Simulation summary

## amorphous Ga-Zn mixed oxide with a molar Ga-to-Zn ratio of 2:1, O atom (bonded to 2 Ga and 1 Zn; 2.54 Å from the defect) at interstitial H (charge -1; as H on metal; nearest metals Ga at 1.5 Å, Zn at 2.4 Å, Ga at 2.5 Å, Ga at 2.9 Å and Ga at 3.3 Å)
r2SCAN results
remark: such values missed their lab check; a learned potential made the glass; usually not the lowest form at this charge
oxygen-17 quadrupolar coupling C_Q: 3.45 MHz
asymmetry ηQ of the quadrupole coupling tensor: 0.58